Simulation summary

With HISS, we obtain for a selenium vacancy close to the a-Al2O3/ML-WSe2 interface (1.6 Å into the monolayer WSe2 from interface 1) (remark: one site in one model; one charge is only metastable; includes a wider rearrangement of the stack; the same calculation in HSE06 missed its lab check) a transition level above valence band of monolayer WSe2 (-1/-2) of 1.93 eV. With HSE06+D3(BJ), we obtain for a Se vacancy with added NH near the interface of amorphous HfO2 on monolayer WSe2 (1.6 Å into the monolayer WSe2 from interface 1) (remark: one site in one model; one charge is only metastable; the passivant doesn't stay bonded at the defect; this method missed its lab check) a transition level above valence band of monolayer WSe2 (+2/+1) of -0.19 eV and a transition level above valence band of monolayer WSe2 (+1/0) of -0.05 eV. With HSE06+D3(BJ), we obtain for interstitial H near the h-BN/monolayer WSe2 interface (3.3 Å into the h-BN from interface 2, bonded to 1 N at charge +1, bonded to 2 B at charge -1) (remark: one site in one model; one charge is only metastable; includes a wider rearrangement of the stack; not converged with the cell's size; this method missed its lab check) a transition level above valence band of monolayer WSe2 (+1/0) of 2.18 eV, a transition level below conduction band of monolayer WSe2 (+1/0) of -0.44 eV, a transition level above valence band of h-BN (+1/0) of 3.69 eV and a transition level below conduction band of h-BN (+1/0) of 1.83 eV.